First-principles data

M-phase (P21/c) HfO2 (001) film with 6 layers of metal ions and vacuum on both sides, with 1 H2O taken up on each face per 26 Å² cell / LDA on r2SCAN+rVV10 geometries (remark: not checked against measurements; sensitive to the arrangement of H) / size of the vacuum-level shift from one face to the other 0.00 eV
unsupported (100) nanosheet comprising 6 cationic layers of antipolar Pbca-ZrO2, indexed on a 10.1 × 5.3 × 5.1 Å cell, with 2 HCl taken up on each face per 27 Å² cell / LDA on r2SCAN+rVV10 geometries (remark: not checked against measurements; sensitive to the arrangement of H) / size of the vacuum-level shift from one face to the other 0.00 eV